DFT results

With r²SCAN, we obtain for an O atom (bonded to 1 In, 1 Ga and 1 Zn; to 2 In and 1 Ga without the defect; 1.79 Å from the defect) at an O vacancy (charge +2; the missing O was bonded to 1 In, 1 Ga and 1 Zn; nearest metals Zn at 1.9 Å, In at 2.2 Å, Ga at 2.5 Å, Ga at 3.2 Å and Ga at 3.3 Å) in amorphous InGaZnO4 with a low mass density of 4.75 g cm⁻³ (remark: such values missed their lab check; a learned potential made the glass) a quadrupole coupling C_Q of ¹⁷O of 5.76 MHz and a field-gradient asymmetry η of 0.26.